Relaxed structures from a DFT study of a Ga vacancy near the interface of Si3N4 on the polar faces of Al0.25Ga0.75N

They can include metastable forms and reference structures, such as a clean host or a free molecule. Learned potentials proposed many of the starting structures, and made any amorphous part.

A periodic cell (Al40Ga109H42N292Si100, charge -1, net moment 2 μB), relaxed in HSE06:
583
Lattice="11.0371 11.4701 0 -11.9201 11.4701 0 -0.3003 -0.2072 23.7841" pbc="T T T"
H -4.186 10.319 0.022
H 7.298 10.32 0.02
N 0.04 6.635 0.523
N -1.72 12.673 0.473
N 9.759 12.673 0.471
N -0.401 18.103 0.532
N -2.304 4.41 0.674
N -2.746 15.882 0.676
N 0.753 3.525 0.829
N 2.125 8.905 0.84
N -0.915 9.683 0.829
N -7.172 11.078 0.768
N 4.307 11.076 0.771
N -4.927 13.451 0.797
N 6.554 13.451 0.8
N -8.088 14.189 0.829
N 3.393 14.185 0.832
N 0.311 14.994 0.835
N -5.827 16.498 0.755
N 5.651 16.498 0.765
N 1.683 20.372 0.846
N -1.356 21.154 0.827
N 3.103 5.81 0.915
N -3.171 7.374 0.92
N -6.233 8.043 0.917
N 5.245 8.046 0.906
N -10.283 11.886 0.937
N -3.614 18.845 0.918
N -4.008 10.423 1.008
N 7.474 10.422 1.006
N 1.197 11.887 0.955
N 2.66 17.278 0.961
Ga -3.177 13.971 1.246
Ga -1.332 7.856 1.34
Al -2.225 10.969 1.322
Al 9.254 10.974 1.325
Ga 8.306 13.972 1.254
Ga -1.781 19.332 1.336
Al 0.412 1.683 1.361
Ga -0.521 4.872 1.401
Ga -3.638 5.573 1.448
Al 4.757 6.271 1.448
Ga 1.794 7.049 1.372
Al 0.842 10.189 1.426
Ga -5.382 11.748 1.427
Ga 6.1 11.746 1.428
Ga -8.562 12.367 1.431
Ga 2.923 12.362 1.439
Al -0.033 13.149 1.357
Ga -6.232 14.666 1.393
Ga 5.251 14.661 1.402
Ga -0.968 16.344 1.394
Ga -4.089 17.048 1.442
Ga 1.348 18.523 1.375
Al 0.398 21.665 1.424
Ga 2.577 4.113 1.464
Ga -4.487 8.631 1.548
Ga 6.984 8.632 1.547
Ga -7.577 9.332 1.497
Ga 3.9 9.326 1.502
Ga 2.141 15.566 1.459
Al 4.324 17.739 1.456
N -2.253 10.941 3.237
N 9.229 10.939 3.236
N 0.365 1.753 3.262
N -2.682 2.519 3.256
N -0.513 4.853 3.3
N 4.84 6.33 3.35
N 1.725 7.116 3.344
N -1.379 7.846 3.295
N 0.862 10.079 3.331
N -0.083 13.229 3.272
N -3.127 13.989 3.253
N -6.255 14.797 3.348
N -0.954 16.318 3.307
N -1.816 19.312 3.294
N 0.421 21.546 3.329
N 2.575 4.07 3.398
N -3.652 5.549 3.368
N -6.652 6.33 3.375
N -7.581 9.324 3.422
N 3.898 9.32 3.424
N -5.395 11.68 3.375
N 6.087 11.677 3.373
N -8.43 12.428 3.374
N 3.054 12.425 3.383
N 5.222 14.793 3.358
N 2.135 15.525 3.405
N -4.089 17.019 3.364
N 1.292 18.583 3.371
N -4.531 8.617 3.455
N 6.95 8.615 3.451
Ga -0.929 9.646 3.934
Ga -10.239 11.924 3.919
Ga 1.247 11.915 3.919
Ga -1.821 12.714 3.941
Ga -4.926 13.491 3.928
Ga 6.565 13.485 3.933
Al 2.601 17.3 3.92
Ga -1.374 21.122 3.931
Ga -1.366 1.25 3.952
Ga 0.82 3.525 4.039
Ga -2.258 4.292 3.965
Al 3.043 5.842 3.983
Ga -0.025 6.603 3.994
Ga -3.144 7.341 3.981
Al -6.262 8.08 4.015
Al 5.212 8.069 4.026
Al 2.138 8.841 4.008
Ga -4.026 10.438 3.972
Ga 7.456 10.435 3.973
Ga 4.346 11.138 4.039
Ga -7.14 11.151 4.034
Ga 3.465 14.224 3.99
Ga -8.039 14.253 3.955
Ga 0.363 14.992 3.964
Ga -2.717 15.761 3.951
Al -5.836 16.534 3.969
Al 5.651 16.527 3.976
Ga -0.475 18.08 3.992
Ga -3.591 18.816 3.978
Al 1.696 20.326 3.997
N 3.052 6.018 5.797
N 2.555 17.312 5.848
N 0.639 3.49 5.897
N -2.255 4.317 5.911
N -0.036 6.566 5.942
N -3.148 7.368 5.917
N -6.286 8.124 5.895
N 5.225 8.155 5.9
N -9.315 8.846 5.9
N 2.147 8.887 5.906
N -0.95 9.657 5.884
N -4.059 10.459 5.924
N 7.424 10.456 5.923
N -10.235 11.913 5.894
N 1.25 11.944 5.891
N -1.818 12.699 5.894
N 9.636 12.668 5.897
N -4.915 13.429 5.904
N 6.546 13.43 5.904
N -7.834 14.032 5.858
N 3.454 14.222 5.931
N 0.334 15.018 5.92
N -2.663 15.773 5.902
N -5.798 16.522 5.857
N 5.656 16.515 5.861
N -0.471 18.027 5.942
N -3.577 18.833 5.914
N -1.386 21.112 5.883
N -7.108 11.112 5.988
N 4.369 11.134 5.988
Ga 0.385 1.768 6.54
Ga -2.702 2.503 6.502
Al -0.467 4.782 6.509
Ga -3.611 5.562 6.497
Ga -6.707 6.317 6.514
Ga 4.739 6.321 6.497
Al 1.747 7.074 6.473
Ga -1.357 7.868 6.527
Ga -4.502 8.646 6.504
Ga 6.98 8.65 6.505
Al -7.585 9.352 6.522
Al 3.893 9.356 6.514
Ga -10.656 10.14 6.547
Ga 0.829 10.154 6.544
Ga -2.269 10.917 6.542
Ga 9.207 10.912 6.542
Al -5.375 11.686 6.531
Al 6.109 11.683 6.529
Ga -3.145 13.971 6.511
Ga 5.231 14.728 6.53
Ga -6.204 14.764 6.549
Ga 2.13 15.52 6.52
Al -0.935 16.273 6.523
Ga -4.043 17.037 6.496
Al 1.28 18.561 6.49
Ga -1.806 19.341 6.533
Ga -8.499 12.383 6.582
Ga 3.013 12.433 6.561
Ga -0.054 13.212 6.556
N -0.499 4.796 8.424
N -3.66 5.558 8.437
N 1.718 7.108 8.381
N -7.557 9.321 8.415
N 3.923 9.33 8.413
N -5.384 11.686 8.439
N 6.096 11.685 8.437
N -0.927 16.259 8.421
N -4.09 17.022 8.436
N 1.284 18.562 8.382
N 0.411 1.684 8.533
N -2.722 2.501 8.454
N -6.655 6.313 8.476
N 4.839 6.32 8.477
N -1.376 7.913 8.475
N -4.536 8.627 8.451
N 6.954 8.627 8.454
N -10.633 10.185 8.525
N 0.84 10.199 8.523
N -2.269 10.917 8.496
N 9.21 10.906 8.499
N -8.497 12.454 8.534
N 2.981 12.471 8.526
N -0.024 13.173 8.529
N -3.156 13.972 8.456
N -6.276 14.753 8.499
N 5.189 14.754 8.492
N 2.17 15.477 8.483
N -1.812 19.376 8.477
N 2.619 3.996 8.744
Ga -2.286 4.312 9.019
Al -5.374 5.032 9.05
Ga -0.038 6.602 9.016
Ga -3.164 7.36 9.013
Al -6.255 8.084 9.029
Al 5.228 8.091 9.019
Ga -2.72 15.782 9.029
Ga -0.48 18.071 9.026
Ga -3.606 18.829 9.016
Ga -1.395 1.229 9.1
Ga 0.794 3.5 9.105
Ga 3.031 5.858 9.055
Ga -9.327 8.853 9.109
Ga 2.15 8.863 9.098
Ga -4.051 10.407 9.083
Ga 7.427 10.407 9.084
Ga -7.163 11.118 9.067
Ga 4.311 11.131 9.058
Ga -1.828 12.704 9.108
Ga -4.926 13.465 9.093
Ga 6.542 13.468 9.085
Al -7.978 14.181 9.119
Al 3.457 14.226 9.1
Ga 0.403 14.986 9.13
Al -5.814 16.511 9.053
Ga 2.58 17.282 9.09
Ga -0.92 9.691 9.185
Al -10.212 11.92 9.172
Al 1.276 11.925 9.166
Ga -1.363 21.16 9.189
N -5.354 4.999 10.946
N -0.021 6.642 10.948
N -3.138 7.38 10.925
N -6.268 8.08 10.918
N 5.213 8.085 10.914
N -5.789 16.468 10.949
N -3.576 18.848 10.927
N -2.288 4.312 10.95
N 2.966 5.846 11.03
N -4.048 10.408 11.049
N -7.211 11.039 11.009
N 4.265 11.046 11.003
N -8.004 14.219 11.017
N 3.46 14.234 11.002
N -2.723 15.781 10.955
N 2.522 17.31 11.039
N -0.459 18.109 10.951
N -1.415 1.291 11.051
N 0.81 3.491 11.132
N -9.302 8.802 11.08
N 2.176 8.809 11.074
N 7.429 10.409 11.051
N -10.232 11.917 11.098
N 1.246 11.923 11.092
N -1.849 12.763 11.054
N -4.876 13.447 11.065
N 6.594 13.449 11.061
N 0.379 14.966 11.129
N -0.923 9.754 11.21
N -1.364 21.221 11.213
Ga -0.514 4.865 11.517
Ga 4.781 6.272 11.55
Ga -0.951 16.334 11.526
Al 0.348 1.706 11.644
Al -2.694 2.577 11.571
Ga -3.618 5.617 11.577
Ga -6.697 6.268 11.557
Ga -1.382 7.897 11.598
Ga -4.496 8.592 11.563
Ga 6.982 8.593 11.562
Al -7.553 9.258 11.601
Al 3.925 9.262 11.592
Ga -5.453 11.634 11.593
Ga 6.023 11.636 11.59
Al -0.086 13.178 11.646
Al -3.13 14.047 11.578
Ga -6.241 14.699 11.636
Ga 5.227 14.697 11.624
Ga -4.058 17.088 11.582
Ga -1.823 19.367 11.603
Al 1.666 7.073 11.667
Ga -2.346 11.024 11.75
Ga 9.129 11.026 11.749
Ga -8.445 12.425 11.713
Ga 3.036 12.434 11.701
Al 1.226 18.539 11.676
Ga 2.599 4.059 11.764
Ga 2.163 15.525 11.78
Ga -10.539 10.113 11.865
Ga 0.942 10.116 11.86
H 0.228 1.499 13.225
H -0.205 12.984 13.226
H -8.199 12.582 13.297
H 3.274 12.594 13.286
N -2.539 2.944 13.381
N -0.686 5.2 13.45
N -5.824 11.492 13.427
N 5.654 11.494 13.425
N -2.976 14.414 13.385
N -3.405 5.766 13.495
N -6.473 6.101 13.457
N 5.007 6.102 13.451
N 1.385 7.157 13.544
N -1.495 7.812 13.494
N -4.506 8.274 13.452
N 6.975 8.273 13.451
N -1.124 16.667 13.455
N -3.844 17.235 13.498
N 0.945 18.624 13.55
N -1.935 19.279 13.497
N -7.427 8.684 13.556
N 4.052 8.685 13.552
N 2.947 4.276 13.65
N -6.347 14.609 13.736
N 5.128 14.608 13.733
N 2.506 15.747 13.659
N -9.909 9.829 13.817
N 1.57 9.832 13.815
N -2.901 11.475 13.81
N 8.576 11.475 13.809
H -0.02 4.535 13.868
Si -2.328 4.564 13.924
H -7.22 9.617 13.945
H 4.259 9.619 13.94
H 6.098 14.862 13.945
Si -2.768 16.034 13.93
H -0.46 16.002 13.877
Si -3.09 7.407 14.005
Si -5.995 7.611 14.041
Si 5.483 7.612 14.038
H -5.379 14.864 13.958
Si -3.531 18.877 14.007
Si -0.222 6.839 14.109
Si -0.662 18.308 14.114
Si -7.376 16.122 14.21
Si 4.106 16.119 14.216
H 0.448 2.649 14.299
Si 2.377 8.346 14.309
H 0.008 14.121 14.304
Si 1.936 19.815 14.315
H -2.161 10.982 14.36
H 9.315 10.982 14.358
Si -4.524 11.195 14.49
Si 6.953 11.195 14.488
Si -6.313 12.822 14.453
Si 5.166 12.823 14.452
Si -3.078 13.195 14.568
Si 8.399 13.196 14.564
N 0.553 3.388 15.003
N 0.113 14.859 15.01
Si 2.172 3.906 15.117
Si -10.583 10.603 15.112
Si 0.898 10.605 15.11
Si 1.731 15.376 15.125
N -4.659 12.861 15.151
N 6.819 12.861 15.15
N -10.394 12.275 15.379
N 1.086 12.276 15.381
N -0.805 10.655 15.532
N -1.248 22.123 15.532
N -2.276 4.316 15.592
N -2.715 15.787 15.597
N -3.021 7.855 15.713
N -8.554 14.215 15.703
N 2.926 14.216 15.709
N -3.462 19.324 15.714
N -1.379 1.839 15.765
N -5.796 7.657 15.753
N 5.683 7.657 15.75
N -4.895 10.182 15.789
N 6.585 10.182 15.787
N -7.262 11.946 15.769
N 4.218 11.948 15.77
N -1.819 13.31 15.767
N -0.393 6.79 15.863
N -7.227 16.31 15.943
N 4.255 16.308 15.948
N -0.833 18.259 15.867
Si -0.862 3.46 16.019
N -8.676 8.048 16.007
N 2.803 8.049 16.003
Si -1.303 14.93 16.025
Si -0.098 0.81 16.135
Si -0.537 12.281 16.136
Si -8.897 12.655 16.141
Si 2.583 12.655 16.144
H -2.437 5.107 16.199
N 1.939 5.255 16.247
H -2.877 16.578 16.204
Si -4.45 8.592 16.289
Si 7.029 8.592 16.288
N 1.5 16.726 16.254
Si -1.678 7.584 16.745
Si -7.111 7.934 16.746
Si 4.368 7.933 16.743
N 1.281 10.024 16.748
Si -2.119 19.054 16.748
N -10.199 10.023 16.75
Si -6.213 10.871 16.776
Si 5.266 10.87 16.776
Si -7.393 14.82 16.837
Si 4.088 14.819 16.843
H -5.512 13.531 16.924
H 5.968 13.529 16.924
Si 0.484 5.753 17.001
Si 0.045 17.223 17.006
Si 3.431 5.4 17.051
Si 2.993 16.868 17.056
Si -0.369 10.202 17.15
Si -0.812 21.673 17.151
Si -8.974 9.164 17.447
Si 2.505 9.162 17.444
N -7.242 9.58 17.375
N 4.238 9.58 17.374
N -0.416 4.216 17.462
N -0.854 15.687 17.467
N -6.238 13.836 17.576
N 5.244 13.835 17.579
H -4.671 6.058 17.693
H -5.11 17.524 17.695
N -1.185 8.918 17.786
N -9.333 12.832 17.785
N 2.148 12.832 17.789
N -1.625 20.387 17.788
N -0.148 0.317 17.859
N -2.08 6.434 17.941
N 4.047 6.707 17.948
N -0.587 11.788 17.86
N -2.52 17.904 17.943
N -4.403 8.774 18.004
N 7.076 8.773 18.004
N -5.084 11.597 18.032
N 6.398 11.596 18.031
N 3.606 18.178 17.951
N 3.489 4.012 18.055
N 3.05 15.481 18.061
H -9.891 12.097 18.188
H 1.589 12.097 18.192
N 0.6 6.75 18.434
N 0.16 18.221 18.438
H -3.186 13.62 18.55
H 8.303 13.616 18.517
Si -3.551 5.998 18.648
Si -3.991 17.467 18.65
Si -4.117 10.367 18.729
Si 7.363 10.365 18.729
Si -9.248 14.205 18.794
Si 2.231 14.205 18.799
Si -1.421 3.896 18.901
Si -1.859 15.365 18.905
N -1.83 2.214 18.974
Si -6.027 12.758 19.008
Si 5.459 12.757 19.009
N -2.268 13.684 18.978
N -3.127 4.434 19.195
Si -0.912 6.517 19.226
N -9.372 8.849 19.184
N 2.106 8.848 19.181
N -3.565 15.903 19.198
Si -1.353 17.988 19.227
Si -1.117 0.69 19.278
N -2.507 10.678 19.35
Si -1.557 12.158 19.276
N 8.973 10.677 19.351
Si -1.376 9.301 19.485
Si -1.816 20.772 19.488
Si -4.98 8.13 19.568
Si 6.498 8.129 19.567
Si 4.269 6.283 19.668
Si 3.829 17.753 19.671
N 1.303 3.035 19.823
Si 1.599 7.268 19.784
N -6.945 11.409 19.809
N 4.537 11.411 19.808
N 0.858 14.505 19.826
Si 1.158 18.739 19.787
N -0.549 4.981 19.925
N -0.989 16.453 19.931
N -8.098 13.765 19.968
N 3.373 13.768 19.979
N -6.499 16.38 20.021
N 4.978 16.38 20.026
N 2.56 5.865 20.12
N -3.985 6.865 20.098
N -6.587 7.931 20.119
N 4.892 7.929 20.116
N 2.119 17.335 20.125
N -4.424 18.335 20.098
N -1.587 7.779 20.166
N -4.842 9.759 20.168
N 6.637 9.757 20.168
N -5.523 13.959 20.221
N 5.954 13.961 20.223
N -2.026 19.248 20.169
Si -4.375 4.061 20.294
Si -4.816 15.529 20.293
N -0.029 9.895 20.431
Si -9.762 10.068 20.423
Si 1.717 10.066 20.42
N -9.784 11.794 20.356
N 1.696 11.793 20.358
N -0.47 21.364 20.436
Si 1.123 4.662 20.466
Si 0.682 16.132 20.469
Si -7.026 14.842 20.609
Si 4.452 14.842 20.613
Si -6.698 9.746 20.651
Si 4.782 9.746 20.65
Si -8.151 12.206 20.653
Si 3.329 12.205 20.655
Si 1.126 1.605 20.905
H -0.386 10.707 20.948
Si 0.686 13.073 20.907
N -0.491 0.939 20.996
N -0.931 12.407 20.998
H -0.827 22.176 20.952
Si -2.789 7.374 21.318
H 0.145 8.222 21.341
Si -3.23 18.846 21.319
H -0.294 19.694 21.348
N 0.691 7.363 21.39
N 0.252 18.835 21.398
N -8.34 9.894 21.517
N 3.14 9.895 21.513
Si -4.219 10.094 21.767
Si 7.26 10.094 21.767
N -4.134 4.327 22.032
N -3.546 11.747 22.02
N 7.931 11.747 22.02
N -4.572 15.795 22.029
N 0.768 4.83 22.175
N -1.938 6.03 22.205
N -3.283 8.743 22.171
N 8.197 8.744 22.171
N 0.33 16.3 22.181
N -2.377 17.501 22.21
N -5.95 10.154 22.251
N 5.529 10.152 22.25
H -4.349 12.294 22.346
H 7.128 12.292 22.349
N -7.854 12.416 22.329
N 3.625 12.412 22.331
N -7.413 15.116 22.262
N 4.066 15.114 22.268
Si -1.669 1.256 22.384
N 1.668 2.302 22.389
N -1.373 3.035 22.378
H -6.023 6.136 22.393
H 5.468 6.14 22.383
Si -2.108 12.725 22.382
N 1.226 13.77 22.394
N -1.811 14.505 22.382
Si -0.17 6.24 22.494
Si -0.611 17.71 22.495
Si -2.522 4.405 22.69
Si -2.964 15.876 22.689
Si -7.428 10.834 22.805
Si 4.051 10.83 22.808
Si -6.159 16.222 22.79
Si 5.321 16.219 22.797
Si 0.367 3.352 22.896
Si -8.501 13.888 22.896
Si 2.98 13.883 22.897
Si -0.074 14.82 22.897
H 1.897 8.69 23.605
H -1.26 9.457 23.591
H 1.451 20.155 23.611
H -1.704 20.932 23.59
H -3.523 7.326 23.695
H -6.501 7.887 23.682
H 4.972 7.897 23.672
H -3.968 18.801 23.693
